Calculated properties

Al$_{2}$Zn$_{3}$Ag$_{4}$ (P$\bar{1}$, No. 2) / r2SCAN / colour CIELAB (L*): 85 / colour CIELAB (a*): 1 / colour CIELAB (b*): -2 / colour CIELAB (C*): 2